the learned potential PET-MAD (on structures that it relaxed and DFT didn't) run on CaHBr in P4/nmm, ion: Ca, by: vacancy finished: Em for Ca vacancy migration (ML potential) = 1.16 eV, activation energy for calcium migration in all three dimensions by the vacancy mechanism, from a machine-learned interatomic potential = 2.19 eV
the learned potential PET-MAD (on structures that it relaxed and DFT didn't) run on Ca3N2 in R-3c, No. 167, ion: Ca, by: vacancy finished: Em for Ca vacancy migration (ML potential) = 0.67 eV, activation energy for calcium migration in all three dimensions by the vacancy mechanism, from a machine-learned interatomic potential = 0.67 eV